{"formula": "WTaC₂", "sg": "Pmm2", "xc": "r²SCAN-L", "energy of formation [eV per atom]": -0.23}
{"formula": "CaSnF6", "sg": "Fm-3m", "case": "at 4 GPa", "xc": "LDA", "volume [Å³ per atom]": 17.1}
{"formula": "HfTiZn", "sg": "P4/nmm", "xc": "HSE06", "remark": "doubtful: it relaxed to a cell whose proportions differ from the given one's by over 8%", "density of states within about 0.2 eV of the Fermi level [states/eV per atom]": 0.491, "shear modulus (Hill average) [GPa]": 45.42, "Young's modulus (Hill average) [GPa]": 118.3, "elastic constant C11 [GPa]": 138.6, "elastic constant C12 [GPa]": 89.19, "elastic constant C13 [GPa]": 74.02}
{"formula": "Sc₂TiZn", "sg": "P4/mmm", "xc": "r²SCAN+rVV10", "density of states within about 0.2 eV of the Fermi level [states/eV per atom]": 0.889, "mean Fermi velocity [10⁵ m/s]": 2.322}
{"formula": "BaRu₂P₂", "sg": "Fmmm", "xc": "HSE12+SOC", "density of states within about 0.4 eV of the Fermi level [states/eV per atom]": 0.213}
{"formula": "CaNi₂InZn₂", "sg": "P3̄m1", "xc": "GGA-PBEsol", "remark": "without LO-TO splitting", "top optical phonon [cm⁻¹]": 213}
{"formula": "ordered Rb₀.₅Na₀.₅GeH₃", "sg": "Pm", "case": "at the lattice parameters of KNaGe₂H₆", "xc": "LDA", "calculated smallest direct gap [eV]": 2.070}
{"formula": "B3As2Sb", "sg": "I-4m2", "case": "at 2.5 GPa", "xc": "r²SCAN", "calculated smallest direct gap [eV]": 1.014}